Cd2HgSeTe2 (Cm), point defect V_{Cd}× (next to 2 Se and 2 Te), 36-atom cell by r²SCAN -> mean outward relaxation of the nearest neighbours around the defect -0.195 Å, greatest distance moved by any host atom 0.315 Å